DFT results

Within PBEsol on r2SCAN geometries, an interstitial Mo atom in Si-rich hydrogenated amorphous silicon nitride (a-SiN:H) containing 13 at.% H (total charge +2, E<sub>F</sub> halfway between the band edges, sample mean over cells with the metal at each cell's lowest-energy site) (remark: not checked against measurements; the glass is a bond-switching model) is found to have a solution energy relative to bulk Mo of 3.12 eV and a solution energy relative to a free Mo atom of -4.00 eV. an excess Au atom in non-crystalline W<sub>4</sub>N (initially placed in the largest voids and relaxed, averaged over sites) was studied in RPBE on r2SCAN geometries (remark: not checked against measurements; a learned potential made the glass), where its solution energy relative to bulk Au equals 1.22 eV. F bound to the Sc vacancy in ScAl<sub>3</sub> [Pm-3m, #221] (F adjacent to 3 Al, relative to the defect-free crystal and gas-phase F<sub>2</sub>, pure Sc as reservoir for the removed Sc) was studied in r2SCAN+rVV10 on rescaled r2SCAN geometries (remark: not checked against measurements), where its solution energy without ZPE correction equals -0.54 eV and its solution energy E<sub>sol</sub> with r²SCAN ZPE equals -0.53 eV. an added magnesium atom in densified amorphous SiO<sub>2</sub> (total cell charge 0, mean over cells of the lowest-energy site) was studied in HSE06 on r2SCAN geometries (remark: not checked against measurements; the glass is a bond-switching model), where its solution energy relative to a free Mg atom equals -0.94 eV.